Calculated properties

[HSE06 on r2SCAN geometries] amorphous InGaZnO4, O atom (bonded to 1 In and 2 Ga; to 2 In and 2 Ga without the defect; 3.62 Å from the defect) at interstitial H (charge +1; as a hydroxyl; nearest metals Zn at 2.2 Å, Zn at 2.4 Å, Zn at 2.7 Å, In at 2.7 Å and In at 2.9 Å) (remark: such values missed their lab check; a learned potential made the glass): ¹⁷O quadrupolar coupling constant C_Q = -3.36 MHz